Task: estimate the PBEsol on HSE06 bands with spin–orbit coupling result for AlN2Sc (space group P-4m2, #115) (under biaxial strain of +2% in the (001) plane).
Answer: electron mobility (directional average, 300 K) 289.9 cm²/(V s), mean μe in the strained plane at 300 K 303.2 cm²/(V s), 300 K electron mobility, perpendicular to the plane of strain 263.4 cm²/(V s), directionally averaged hole mobility at 300 K 39.67 cm²/(V s), average hole mobility in the strained plane at 300 K 23.37 cm²/(V s) and mobility of holes along the normal to the strained plane at T = 300 K 72.27 cm²/(V s)